K2Ga2Se3 (C2/m)
functional: r²SCAN+rVV10
occupied Se 4p band centre relative to the VBM: -2.25 eV

La8RhZn2 (C2/m, no. 12)
functional: r²SCAN
formation energy from the elements: -0.27 eV/atom

Zr4GaAl (P4/mcc)
functional: r²SCAN
closest Al–Al contact distance: 2.72 angstrom
closest Ga–Ga contact distance: 2.72 angstrom
first-neighbor distance r(Zr–Ga): 2.88 angstrom

LaPt2In (R-3m)
functional: r²SCAN
mean Bader atomic volume of lanthanum: 21.1 Å^3
mean Bader atomic volume of platinum: 25.2 Å^3
mean Bader atomic volume of indium: 18.2 Å^3

Ag2GaSn (P4/mmm, no. 123)
functional: r²SCAN
imaginary part of the interband dielectric function at 3 eV: 7.9
imaginary part of the interband dielectric function at 5 eV: 3.9

Mg2Ga9Sn (P4/mmm)
functional: r²SCAN
reflectance (λ = 450 nm): 90 %
reflectance (λ = 550 nm): 90 %
reflectance (λ = 633 nm): 90 %
reflectance (λ = 650 nm): 90 %

ZnInGaSe2S2 (P1, no. 1)
functional: r²SCAN
occupied Ga 4s band centre relative to the VBM: -7.21 eV
4p-projected electron count per Ga site in the occupied bands: 1.7
4p-projected electron count per Se site in the occupied bands: 4.6
occupied Se 4p band centre relative to the VBM: -1.99 eV
3p-projected electron count per S site in the occupied bands: 4.8
occupied S 3p band centre relative to the VBM: -2.37 eV

Ba6SbP3 (P21/m)
functional: r²SCAN+rVV10
calculated minimum vertical band gap in the presence of SOC: 0.75 eV

Mg2Ag5In2 (Amm2, no. 38)
functional: r²SCAN
first-neighbor distance r(Mg–Ag): 2.72 angstrom
first-neighbor distance r(Ag–In): 2.74 angstrom

Y3Zn9In2 (Immm, no. 71)
functional: r²SCAN
ε′(633 nm): -6.2
imaginary part of the dielectric constant at a wavelength of 633 nm: 19

Cu2ZnSnSe2S2 (Fmm2, no. 42)
functional: r²SCAN
rigidity modulus: 29.0 GPa
Young's modulus E: 76.6 GPa
ν: 0.32
density: 5.17 g/cm^3
bulk modulus: 70.3 GPa
universal anisotropy factor AU: 0.90

Ti2IrAl3 (P63/mmc)
functional: r²SCAN
resistivity–mean free path product along the worst axis: 28.1 ×10⁻¹⁶ Ω m²
transport spin polarization: 18 %

Ba3Cu2Au4 (C2/m)
functional: r²SCAN
imaginary part of the interband dielectric function at 0.5 eV: 26
imaginary part of the interband dielectric function at 0.75 eV: 26
imaginary part of the interband dielectric function at 1 eV: 12
imaginary part of the interband dielectric function at 1.25 eV: 11
imaginary part of the interband dielectric function at 1.5 eV: 14
imaginary part of the interband dielectric function at 2 eV: 12

Zr2ZnC (Cmcm, no. 63)
functional: r²SCAN
atomic volume: 16.4 Å^3/atom

TaNbCo2Sn2 (Pm, no. 6)
functional: r²SCAN
first-neighbor distance r(Co–Sn): 2.56 angstrom
first-neighbor distance r(Ta–Co): 2.56 angstrom
first-neighbor distance r(Nb–Co): 2.57 angstrom

SrCrAtO6 (P312, no. 149)
functional: r²SCAN
effective mass of electrons in the (001) plane: 1.1 m₀
electron effective mass along the c axis: 5.8 m₀